According to CCSD(T)//PBE0-D3(BJ), the gas-phase reaction PbI2 → PbI + I (remark: spin-orbit coupling is treated only roughly) has a BDE at 298 K of 214.3 kJ mol⁻¹.
According to PBE0-D3(BJ), the gas-phase reaction YCl2(NMe2) → YCl2 + NMe2 (remark: not checked against measurements) has a BDE at 298 K of 355.7 kJ mol⁻¹ and a reaction entropy at 298 K and 1 bar of 179 J/(mol K).
According to ωB97M(2)//PBE0-D3(BJ), the gas-phase reaction MnCp(CO)2(py) → MnCp(CO)2 + pyridine (py: pyridine) (remark: this method missed its lab check; far from the other functionals; a ground state's spin is unsure) has a BDE at 298 K of 219.4 kJ mol⁻¹.
At the ωB97M-V//PBE0-D3(BJ) level, the gas-phase reaction InMe2(OMe) → InMe2 + OMe (remark: not checked against measurements) shows a BDE at 298 K of 327.0 kJ mol⁻¹, a Gibbs free energy of reaction at 298 K and 1 bar of 278 kJ mol⁻¹, a Gibbs free energy of reaction at 500 K and 1 bar of 243 kJ mol⁻¹ and a Gibbs free energy of reaction at 700 K and 1 bar of 207 kJ mol⁻¹.
According to ωB97M-V//PBE0-D3(BJ), the gas-phase reaction Ta(iPr)Cl4 → TaCl4 + iPr has a BDE at 298 K of 191.1 kJ mol⁻¹, a Gibbs free energy of reaction at 298 K and 1 bar of 134 kJ mol⁻¹, a Gibbs free energy of reaction at 500 K and 1 bar of 96 kJ mol⁻¹ and a Gibbs free energy of reaction at 700 K and 1 bar of 59 kJ mol⁻¹.
According to r2SCAN-D4//PBE0-D3(BJ), the gas-phase reaction InMe2 → InMe + Me (remark: not checked against measurements) has a BDE at 298 K of 107.8 kJ mol⁻¹.
According to ωB97M(2)//PBE0-D3(BJ), the gas-phase reaction AlMe(NMe2)2 → Al(NMe2)2 + Me (remark: not checked against measurements) has a BDE at 298 K of 356.7 kJ mol⁻¹.
At the CCSD(T)//PBE0-D3(BJ) level, the gas-phase reaction Fe(CO)4 → Fe(CO)3 + CO (remark: a ground state's spin is unsure; a large T1 diagnostic) shows a BDE at 298 K of 157.9 kJ mol⁻¹.
At the CCSD(T)//PBE0-D3(BJ) level, the gas-phase reaction Si(SiH3)(OMe)3 → Si(SiH3)(OMe)2 + OMe (remark: not checked against measurements) shows a BDE at 298 K of 498.8 kJ mol⁻¹.
At the r2SCAN-D4//PBE0-D3(BJ) level, the gas-phase reaction TaMe2 → TaMe + Me (remark: a ground state's spin is unsure) shows a BDE at 298 K of 306.0 kJ mol⁻¹.
At the CCSD(T)//PBE0-D3(BJ) level, the gas-phase reaction B(CF3)3 → B(CF3)2 + CF3 (remark: not checked against measurements) shows a BDE at 298 K of 420.9 kJ mol⁻¹.
According to CCSD(T)//PBE0-D3(BJ), the gas-phase reaction HfCl(OMe)3 → HfCl(OMe)2 + OMe (remark: not checked against measurements) has a BDE at 298 K of 505.9 kJ mol⁻¹.
According to ωB97M(2)//PBE0-D3(BJ), the gas-phase reaction Mn(guan)2 → Mn(guan) + guan (guan: N,N'-diisopropyl-2-dimethylamidoguanidinato) (remark: not checked against measurements) has a BDE at 298 K of 386.0 kJ mol⁻¹.
According to ωB97M-V//PBE0-D3(BJ), the gas-phase reaction In(NMe2)(OH)2 → In(OH)2 + NMe2 (remark: not checked against measurements) has a BDE at 298 K of 222.8 kJ mol⁻¹, a Gibbs free energy of reaction at 298 K and 1 bar of 171 kJ mol⁻¹, a Gibbs free energy of reaction at 500 K and 1 bar of 134 kJ mol⁻¹ and a Gibbs free energy of reaction at 700 K and 1 bar of 98 kJ mol⁻¹.
According to ωB97M-V//PBE0-D3(BJ), the gas-phase reaction Rh(C5Me5)(chd) → Rh(C5Me5) + chd (chd: 1,3-cyclohexadiene) (remark: not checked against measurements; unsure, as CCSD(T) disagrees) has a BDE at 298 K of 324.2 kJ mol⁻¹, a Gibbs free energy of reaction at 298 K and 1 bar of 264 kJ mol⁻¹, a Gibbs free energy of reaction at 500 K and 1 bar of 221 kJ mol⁻¹ and a Gibbs free energy of reaction at 700 K and 1 bar of 179 kJ mol⁻¹.
According to ωB97M(2)//PBE0-D3(BJ), the gas-phase reaction Ni(MeCp)(allyl) → Ni(MeCp) + allyl (remark: not checked against measurements; far from the other functionals) has a BDE at 298 K of 422.3 kJ mol⁻¹.
According to ωB97M(2)//PBE0-D3(BJ), the gas-phase reaction CoCp(CO)(N2) → CoCp(CO) + N2 (remark: this method missed its lab check; far from the other functionals; a ground state's spin is unsure) has a BDE at 298 K of 170.1 kJ mol⁻¹.
According to r2SCAN-D4//PBE0-D3(BJ), the gas-phase reaction SiH3(iBu) → SiH3 + iBu has a BDE at 298 K of 323.3 kJ mol⁻¹.
According to r2SCAN-D4//PBE0-D3(BJ), the gas-phase reaction SnMeCl3 → SnMeCl2 + Cl has a BDE at 298 K of 362.0 kJ mol⁻¹.
At the PBE0-D3(BJ) level, the gas-phase reaction Zn(tBu)2 → Zn(tBu) + tBu (remark: the same calculation in ωB97M-V missed its lab check) shows a BDE at 298 K of 211.7 kJ mol⁻¹ and a reaction entropy at 298 K and 1 bar of 197 J/(mol K).
At the r2SCAN-D4//PBE0-D3(BJ) level, the gas-phase reaction GeH2(SMe2) → GeH2 + Me2S (remark: not checked against measurements) shows a BDE at 298 K of 114.8 kJ mol⁻¹.
According to CCSD(T)//PBE0-D3(BJ), the gas-phase reaction RhF2 → RhF + F (remark: not checked against measurements; spin-orbit coupling is treated only roughly; the program warned about an electronic state) has a BDE at 298 K of 411.0 kJ mol⁻¹.
According to PBE0-D3(BJ), the gas-phase reaction Ga(iBu)Cl2 → GaCl2 + iBu (remark: not checked against measurements) has a BDE at 298 K of 293.6 kJ mol⁻¹ and a reaction entropy at 298 K and 1 bar of 192 J/(mol K).
According to ωB97M-V//PBE0-D3(BJ), the gas-phase reaction La(acnac)3 → La(acnac)2 + acnac (acnac: 4-methylamino-3-penten-2-onato) (remark: not checked against measurements; the functionals disagree widely) has a BDE at 298 K of 494.7 kJ mol⁻¹, a Gibbs free energy of reaction at 298 K and 1 bar of 433 kJ mol⁻¹, a Gibbs free energy of reaction at 500 K and 1 bar of 388 kJ mol⁻¹ and a Gibbs free energy of reaction at 700 K and 1 bar of 344 kJ mol⁻¹.